* HfO4Zr [Pc, #7], interstitial nitrogen atom, polar orthorhombic phase, Hf and Zr in alternate (001) planes, charge +3, C1 symmetry, local vibrational mode: the highest of 2: RPBE at r2SCAN's lattice (remark: its lab check passed, but had no case like this) harmonic vibrational frequency 986 cm⁻¹
* Q³ α-cristobalite SiO2(101) surface (4.9 SiOH nm⁻²), band of the O-H stretch of weakly hydrogen-bonded OH bonded to Si (one mode per cell) at the reacting site after the step Mo(CO)6 → Mo(CO)5* + CO, 1.6 nm² cell: rev-vdW-DF2 (remark: such values missed their lab check in r2SCAN+rVV10; the product may have lower forms) harmonic frequency 3678 cm⁻¹
* clean 2×1-reconstructed Si(001) surface, band of the bend of SiH bonded to C and two Si (mixed with the C-Si stretch of SiH3 bonded to C; skeletal bend at C bonded to four Si; the higher in wavenumber of 2 such; one mode per cell) at the reacting site after the step SiH4(g) → SiH3* + H* (at the two atoms of one dimer (bare Si and bare C)), 2.4 nm² cell: r2SCAN+rVV10 (remark: the structure has an imaginary mode, so may not be a minimum; the product may have lower forms) harmonic frequency 791 cm⁻¹
* monoclinic O2Zr [P2_1/c, #14], pair made of aluminum replacing zirconium and an interstitial hydrogen atom, charge -2, C1 symmetry, local vibrational mode: the highest of 3: PBEsol at r2SCAN's lattice harmonic mode frequency ω (72-site supercell, Brillouin zone sampled at one point) 1426 cm⁻¹